Computed values

free-standing (010) slab of monoclinic (P21/c) HfO2 with 6 cation layers, HF coverage of 2 per 26 Å² on each side by PBEsol on r2SCAN+rVV10 geometries (remark: not checked against measurements) -> γ_surf (mean of both faces, relative to the crystal and free HF at 0 K) -0.9 J/m², relative energy (references: bulk monoclinic P21/c and free HF, 0 K) -240.7 meV per cation, reaction energy per HF taken up by the bare film (negative if exothermic) -1.937 eV
free-standing (-111) slab of monoclinic (P21/c) Hf0.5Zr0.5O2 with 4 cation layers, alternating Hf and Zr planes, bare surfaces by one-shot HSE06 on r2SCAN+rVV10 orbitals and geometries (remark: not checked against measurements) -> γ_surf (mean of both faces) 1.1 J/m², relative energy ΔE referenced to monoclinic P21/c bulk 371.5 meV per cation
substrate-free ZrO2 film with a thickness of 8 cation layers, cut parallel to the (010) plane of the polar Pca21 crystal, polar c axis, bare surfaces by HSE06 on r2SCAN+rVV10 geometries (remark: not checked against measurements) -> γ_surf (mean of both faces) 1.7 J/m², relative energy ΔE referenced to monoclinic P21/c bulk 428.1 meV per cation, parent-crystal ΔE vs. bulk monoclinic (P21/c) 62.7 meV per cation, abs(E_vac(top face) − E_vac(bottom face)) 0.00 eV